Simulation summary

A C atom (in C6H15O3Si; bonded to 3 H and C; one of 3 alike) of reacted Si(OEt)4 (split into C6H15O3Si (on Hf and O) and C2H5O (on Hf)) on bare monoclinic-phase HfO2 (001) substrate (coverage 0.95 per nm²) was studied in r2SCAN ΔSCF on r2SCAN+rVV10 geometries (remark: its lab check passed, but had no case like this; the surface is metastable, as it has a lower form; other products may be lower), where its BE(C 1s) relative to E_vac of the surface prior to adsorption (single-line experimental calibration) equals 291.08 eV. A C atom (in C8H21N2Si; bonded to 2 H, C and N; one of 4 alike) of reacted SiH2(NEt2)2 (split into C8H21N2Si (on N and Si) and H (on Si)) on pristine β-Si3N4(0001) (coverage 0.67 per nm²) was studied in r2SCAN ΔSCF on r2SCAN+rVV10 geometries (remark: its lab check passed, but had no case like this; the surface is metastable, as it has a lower form; other products may be lower), where its BE(C 1s) relative to E_vac of the surface prior to adsorption (single-line experimental calibration) equals 291.79 eV. Within HSE06 ΔSCF on r2SCAN+rVV10 geometries, a C atom (in a molecule with no bond to the surface; bonded to 2 H, O and C; one of 4 alike) of intact adsorbed Si(OEt)4 on α-cristobalite SiO2(101) slab terminated by 2.4 Me3SiO and 2.4 OH groups per nm² of surface (coverage 0.61 per nm²) (remark: its lab check passed, but had no case like this; one of several forms of this termination) is found to have a BE(C 1s) relative to E_vac of the surface prior to adsorption (single-line experimental calibration) of 291.40 eV. A C atom (bonded to O and 2 C; one of 6 alike) of intact adsorbed In(acac)3 on hydroxylated α-Al2O3(0001), with 15.3 bridging OH per nm² (coverage 0.73 per nm²) was studied in HSE06 ΔSCF on r2SCAN+rVV10 geometries (remark: its lab check passed, but had no case like this; less sure, as electrons probably drifted into a level that the hole pulls down), where its BE(C 1s) relative to E_vac of the surface prior to adsorption (single-line experimental calibration) equals 291.57 eV. Within HSE06 ΔSCF on r2SCAN+rVV10 geometries, a C atom (in C6H18AlN3; bonded to 3 H and N; C-N 1.44 Å; one of 4 alike) of reacted Al(NMe2)3 (turned into C6H18AlClN3 (with Cl from the slab, on Si)) on dimerized Si(100) (2×1) with a monolayer of Cl, one on each dimer atom (coverage 0.85 per nm²) (remark: its lab check passed, but had no case like this; other products may be lower) is found to have a BE(C 1s) relative to E_vac of the surface prior to adsorption (single-line experimental calibration) of 289.92 eV.